Computed values

amorphous In-Zn-O with In:Zn = 1:1, Zn atom (bonded to 4 O; 3.33 Å from the defect) at an O vacancy with one H 4.1 Å away (charge -1; as H on metal; the missing O was bonded to 2 In and 2 Zn; the metals nearest to the vacant site are Zn at 1.6 Å, In at 1.8 Å, In at 2.5 Å, In at 3.1 Å and Zn at 3.3 Å) / r²SCAN (remark: such values missed their lab check; a learned potential made the glass; metals trap two of the electrons, and in HSE06 such forms are almost never as stable as charge +1) / nuclear quadrupole coupling constant C_Q of ⁶⁷Zn: 16.2 MHz / quadrupolar asymmetry: 0.17
amorphous Ga-Zn-O with Ga:Zn = 2:1, Zn atom (bonded to 4 O; 1.90 Å from the defect) at an O vacancy (charge +2; the missing O was bonded to 2 Ga and 1 Zn; nearest metals Zn at 1.9 Å, Ga at 1.9 Å, Ga at 3.0 Å, Zn at 3.3 Å and Ga at 3.5 Å) / LAK on r²SCAN geometries (remark: such values missed their lab check; a learned potential made the glass) / nuclear quadrupole coupling constant C_Q of ⁶⁷Zn: 23.4 MHz
amorphous In-Zn-O with In:Zn = 1:5, Zn atom (bonded to 4 O at 1.94 to 2.04 Å), quenched structure 6, no defects / r²SCAN (remark: such values missed their lab check; a learned potential made the glass) / nuclear quadrupole coupling constant C_Q of ⁶⁷Zn: 12.4 MHz / quadrupolar asymmetry: 0.82
amorphous Ga-Zn-O with Ga:Zn = 1:5, Zn atom (bonded to 4 O; 3.54 Å from the defect) at an O vacancy holding two H (charge +2; as one H on metal and a hydroxyl; the missing O was bonded to 4 Zn; nearest metals Zn at 1.9 Å, Zn at 2.0 Å, Zn at 2.4 Å, Zn at 2.7 Å and Zn at 3.5 Å) / LAK on r²SCAN geometries (remark: such values missed their lab check; a learned potential made the glass) / nuclear quadrupole coupling constant C_Q of ⁶⁷Zn: 7.6 MHz
amorphous Ga-Zn-O with Ga:Zn = 1:2, Zn atom (bonded to 4 O; 2.66 Å from the defect) at an O vacancy (charge +2; the missing O was bonded to 3 Zn; nearest metals Zn at 2.1 Å, Zn at 2.7 Å, Zn at 2.7 Å, Ga at 3.2 Å and Zn at 3.3 Å) / LAK on r²SCAN geometries (remark: such values missed their lab check; a learned potential made the glass; includes a lasting rearrangement of the glass) / nuclear quadrupole coupling constant C_Q of ⁶⁷Zn: -24.3 MHz
amorphous In-Zn-O with In:Zn = 1:2, Zn atom (bonded to 4 O; 3.58 Å from the defect) at an O vacancy holding two H (charge +2; as one H on metal and a hydroxyl; the missing O was bonded to 2 In and 2 Zn; nearest metals Zn at 1.9 Å, In at 2.4 Å, Zn at 2.7 Å, In at 2.7 Å and Zn at 3.1 Å) / HSE06 on r²SCAN geometries (remark: such values missed their lab check; a learned potential made the glass) / nuclear quadrupole coupling constant C_Q of ⁶⁷Zn: 25.9 MHz
amorphous Ga-Zn oxide (Ga:Zn = 1:1), Zn atom (bonded to 5 O; 3.83 Å from the defect) at an O vacancy holding one H (charge +1; as H on metal; the missing O was bonded to 2 Ga and 1 Zn; nearest metals Ga at 1.8 Å, Zn at 2.1 Å, Ga at 2.8 Å, Zn at 2.9 Å and Ga at 3.2 Å) / LAK on r²SCAN geometries (remark: such values missed their lab check; a learned potential made the glass; the sign means little, as η is near 1) / nuclear quadrupole coupling constant C_Q of ⁶⁷Zn: -19.8 MHz
non-crystalline In–Ga–Zn oxide with [In]:[Ga]:[Zn] = 1:1:2, Zn atom (bonded to 4 O; 2.55 Å from the defect) at an O vacancy (charge +2; the missing O was bonded to 1 Ga and 2 Zn; nearest metals Zn at 2.4 Å, Zn at 2.5 Å, Ga at 3.0 Å, Zn at 3.1 Å and Ga at 3.3 Å) / HSE06 on r²SCAN geometries (remark: such values missed their lab check; a learned potential made the glass) / nuclear quadrupole coupling constant C_Q of ⁶⁷Zn: 45.3 MHz
melt-quenched amorphous InGaZnO$_4$ (quench rate 270 K/ps), Zn atom (bonded to 3 O; to 4 O without the defect; 2.15 Å from the defect) at an O vacancy with one H 3.6 Å away (charge -1; as H on metal; the missing O was bonded to 2 In and 1 Ga; the metals nearest to the vacant site are Zn at 1.5 Å, In at 1.9 Å, Zn at 2.1 Å, Zn at 2.6 Å and Ga at 3.0 Å) / HSE06 on r²SCAN geometries (remark: such values missed their lab check; a learned potential made the glass; metals trap two of the electrons, and in HSE06 such forms are almost never as stable as charge +1; includes a lasting rearrangement of the glass; the sign means little, as η is near 1) / nuclear quadrupole coupling constant C_Q of ⁶⁷Zn: -47.9 MHz
amorphous In-Zn-O with In:Zn = 2:1, Zn atom (bonded to 4 O at 1.93 to 1.99 Å), quenched structure 8, no defects / r²SCAN (remark: such values missed their lab check; a learned potential made the glass) / nuclear quadrupole coupling constant C_Q of ⁶⁷Zn: -14.9 MHz / quadrupolar asymmetry: 0.89
non-crystalline In–Ga–Zn oxide with [In]:[Ga]:[Zn] = 1:4:1, Zn atom (bonded to 4 O; 3.87 Å from the defect) at an O vacancy (charge 0; the missing O was bonded to 1 In and 2 Ga; nearest metals In at 1.2 Å, Ga at 1.6 Å, Ga at 3.2 Å, Ga at 3.3 Å and Ga at 3.4 Å) / HSE06 on r²SCAN geometries (remark: such values missed their lab check; a learned potential made the glass; includes a lasting rearrangement of the glass) / nuclear quadrupole coupling constant C_Q of ⁶⁷Zn: 28.5 MHz
non-crystalline In–Ga–Zn oxide with [In]:[Ga]:[Zn] = 1:3:2, Zn atom (bonded to 4 O; 3.62 Å from the defect) at an O vacancy holding two H (charge 0; as two H on metals; the missing O was bonded to 2 Ga and 2 Zn; nearest metals Zn at 1.9 Å, Ga at 2.0 Å, Ga at 2.1 Å, Zn at 2.4 Å and Zn at 3.4 Å) / LAK on r²SCAN geometries (remark: such values missed their lab check; a learned potential made the glass) / nuclear quadrupole coupling constant C_Q of ⁶⁷Zn: 25.0 MHz
amorphous In-Zn-O with In:Zn = 1:3, Zn atom (bonded to 4 O; 2.63 Å from the defect) at two interstitial H from a split H2 (charge 0; as one H on metal and a hydroxyl; the metals nearest to either H are Zn at 1.6 Å, Zn at 2.3 Å, Zn at 2.4 Å, Zn at 2.4 Å and Zn at 2.6 Å) / LAK on r²SCAN geometries (remark: such values missed their lab check; a learned potential made the glass) / nuclear quadrupole coupling constant C_Q of ⁶⁷Zn: -14.4 MHz
amorphous In-Ga-Zn oxide (In:Ga:Zn = 2:1:3), Zn atom (neighbours O at 1.92, 1.92 and 2.03 Å; H at 1.70 Å; nearest metal Ga at 2.96 Å; 1.7 Å from the defect) at an O vacancy holding one H (charge -1; as H on metal; the missing O was bonded to 2 In and 2 Zn; nearest metals Zn at 1.8 Å, Zn at 1.9 Å, In at 2.4 Å, In at 3.1 Å and Zn at 3.5 Å) / HSE06 on r²SCAN geometries (remark: such values missed their lab check; a learned potential made the glass; the structure isn't a minimum in HSE06; it may ionize in a larger cell; metals trap two of the electrons, and in HSE06 such forms are almost never as stable as charge +1) / nuclear quadrupole coupling constant C_Q of ⁶⁷Zn: 23.3 MHz / quadrupolar asymmetry: 0.63
non-crystalline In–Ga–Zn oxide with [In]:[Ga]:[Zn] = 1:3:6, Zn atom (bonded to 4 O; 3.55 Å from the defect) at an O vacancy (charge 0; the missing O was bonded to 2 Ga and 2 Zn; nearest metals Ga at 1.5 Å, Zn at 1.6 Å, Zn at 2.3 Å, Ga at 2.7 Å and Ga at 3.5 Å) / HSE06 on r²SCAN geometries (remark: such values missed their lab check; a learned potential made the glass; the sign means little, as η is near 1) / nuclear quadrupole coupling constant C_Q of ⁶⁷Zn: -16.4 MHz
amorphous In-Ga-Zn oxide (In:Ga:Zn = 2:1:2), Zn atom (bonded to 5 O at 1.95 to 2.09 Å), defect-free, quenched sample 5 / HSE06 on r²SCAN geometries (remark: such values missed their lab check; a learned potential made the glass) / nuclear quadrupole coupling constant C_Q of ⁶⁷Zn: -6.3 MHz